- Ta4Nb4Pb (Imm2): SevenNet-0 (machine-learned potential) polycrystalline shear wave velocity 1.224 km s⁻¹, ΘD (elastic) 156.1 K
- Ti2As(0 0 1) (I4/mmm), film thickness 21.1 Å: r2SCAN+rVV10 (remark: doubtful: it includes the strain energy of another functional's geometry) surface formation energy 1.9 J/m^2